First-principles data

Crystal & Symmetry & Functional & Result \\
\hline
perovskite InCrO3 & - & r²SCAN+U & rms displacement along one axis at 298 K (In) 0.068 Å; rms displacement along one axis at 298 K (Cr) 0.054 Å; rms displacement along one axis at 298 K (O) 0.076 Å \\
CaTi5O11 & Pnma, No. 62 & DFT (r2SCAN) & rms displacement along one axis at 298 K (Ca) 0.097 Å; rms displacement along one axis at 298 K (Ti) 0.065 Å; rms displacement along one axis at 298 K (O) 0.085 Å \\
2H-tungsten disulfide & - & r²SCAN+rVV10 & rms displacement along one axis at 298 K (W) 0.065 Å; rms displacement along one axis at 298 K (S) 0.075 Å \\
KCaVO4 & Cmcm, No. 63 & DFT (r2SCAN) & rms displacement along one axis at 298 K (K) 0.117 Å; rms displacement along one axis at 298 K (Ca) 0.093 Å; rms displacement along one axis at 298 K (V) 0.076 Å; rms displacement along one axis at 298 K (O) 0.112 Å \\
AgNiF3 & Pnma & r²SCAN+U & rms displacement along one axis at 298 K (Ag) 0.121 Å; rms displacement along one axis at 298 K (Ni) 0.079 Å; rms displacement along one axis at 298 K (F) 0.120 Å \\
ZrSeS & P3m1, No. 156 & r²SCAN+rVV10 & rms displacement along one axis at 298 K (Zr) 0.100 Å; rms displacement along one axis at 298 K (Se) 0.095 Å; rms displacement along one axis at 298 K (S) 0.095 Å \\
MgPd5P & P4/mmm, No. 123 & DFT (r2SCAN) & rms displacement along one axis at 298 K (Mg) 0.090 Å; rms displacement along one axis at 298 K (Pd) 0.076 Å; rms displacement along one axis at 298 K (P) 0.073 Å \\
RbSr(CO3)F & P-6m2 & DFT (r2SCAN) & rms displacement along one axis at 298 K (Rb) 0.128 Å; rms displacement along one axis at 298 K (Sr) 0.091 Å; rms displacement along one axis at 298 K (C) 0.101 Å; rms displacement along one axis at 298 K (O) 0.129 Å; rms displacement along one axis at 298 K (F) 0.163 Å \\
Sr3Al2SnO9 & P-3m1 & DFT (r2SCAN) & rms displacement along one axis at 298 K (Sr) 0.081 Å; rms displacement along one axis at 298 K (Al) 0.062 Å; rms displacement along one axis at 298 K (Sn) 0.052 Å; rms displacement along one axis at 298 K (O) 0.088 Å \\
potassium hypophosphite & C2/c, No. 15 & DFT (r2SCAN) & rms displacement along one axis at 298 K (K) 0.161 Å; rms displacement along one axis at 298 K (H) 0.275 Å; rms displacement along one axis at 298 K (P) 0.161 Å; rms displacement along one axis at 298 K (O) 0.180 Å \\
Cs2B6H6 & Fm-3m, No. 225 & DFT (r2SCAN) & rms displacement along one axis at 298 K (Cs) 0.177 Å; rms displacement along one axis at 298 K (B) 0.172 Å; rms displacement along one axis at 298 K (H) 0.239 Å \\
FeScTeO6 & P4_2nm, No. 102 & r²SCAN+U & rms displacement along one axis at 298 K (Fe) 0.064 Å; rms displacement along one axis at 298 K (Sc) 0.065 Å; rms displacement along one axis at 298 K (Te) 0.050 Å; rms displacement along one axis at 298 K (O) 0.074 Å \\
CaCu5-type YNi5 & - & DFT (r2SCAN) & rms displacement along one axis at 298 K (Y) 0.080 Å; rms displacement along one axis at 298 K (Ni) 0.073 Å \\
CuGa2AsTe2 & I-4m2, No. 119 & r²SCAN+rVV10 & rms displacement along one axis at 298 K (Cu) 0.120 Å; rms displacement along one axis at 298 K (Ga) 0.101 Å; rms displacement along one axis at 298 K (As) 0.093 Å; rms displacement along one axis at 298 K (Te) 0.096 Å \\
3R beta-CuSCN & R3m & DFT (r2SCAN) & rms displacement along one axis at 298 K (Cu) 0.145 Å; rms displacement along one axis at 298 K (C) 0.131 Å; rms displacement along one axis at 298 K (N) 0.157 Å; rms displacement along one axis at 298 K (S) 0.120 Å \\
SrRh2Ge2 & I4/mmm, No. 139 & DFT (r2SCAN) & rms displacement along one axis at 298 K (Sr) 0.086 Å; rms displacement along one axis at 298 K (Rh) 0.072 Å; rms displacement along one axis at 298 K (Ge) 0.077 Å \\
MgInVO4 & P4_122, No. 91 & r²SCAN+U & rms displacement along one axis at 298 K (Mg) 0.072 Å; rms displacement along one axis at 298 K (In) 0.067 Å; rms displacement along one axis at 298 K (V) 0.062 Å; rms displacement along one axis at 298 K (O) 0.074 Å \\
ZrCrSi & Pnma, No. 62 & DFT (r2SCAN) & rms displacement along one axis at 298 K (Zr) 0.062 Å; rms displacement along one axis at 298 K (Cr) 0.074 Å; rms displacement along one axis at 298 K (Si) 0.070 Å \\
Sr2ZnPtO6 & R-3, No. 148 & DFT (r2SCAN) & rms displacement along one axis at 298 K (Sr) 0.095 Å; rms displacement along one axis at 298 K (Zn) 0.077 Å; rms displacement along one axis at 298 K (Pt) 0.061 Å; rms displacement along one axis at 298 K (O) 0.110 Å \\
Dy2Be2GeO7 & P-42_1m, No. 113 & DFT (r2SCAN) & rms displacement along one axis at 298 K (Dy) 0.064 Å; rms displacement along one axis at 298 K (Be) 0.070 Å; rms displacement along one axis at 298 K (Ge) 0.056 Å; rms displacement along one axis at 298 K (O) 0.074 Å \\
LiSr2ReN4 & P2_1/m, No. 11 & DFT (r2SCAN) & rms displacement along one axis at 298 K (Li) 0.115 Å; rms displacement along one axis at 298 K (Sr) 0.088 Å; rms displacement along one axis at 298 K (Re) 0.064 Å; rms displacement along one axis at 298 K (N) 0.093 Å \\
LiBeBO3 & P-1 & DFT (r2SCAN) & rms displacement along one axis at 298 K (Li) 0.103 Å; rms displacement along one axis at 298 K (Be) 0.080 Å; rms displacement along one axis at 298 K (B) 0.071 Å; rms displacement along one axis at 298 K (O) 0.082 Å \\
YMgScSe4 & Imma & r²SCAN+rVV10 & rms displacement along one axis at 298 K (Y) 0.106 Å; rms displacement along one axis at 298 K (Mg) 0.110 Å; rms displacement along one axis at 298 K (Sc) 0.103 Å; rms displacement along one axis at 298 K (Se) 0.102 Å \\
K4MnMo4O15 & P-3, No. 147 & r²SCAN+U & rms displacement along one axis at 298 K (K) 0.146 Å; rms displacement along one axis at 298 K (Mn) 0.100 Å; rms displacement along one axis at 298 K (Mo) 0.095 Å; rms displacement along one axis at 298 K (O) 0.126 Å \\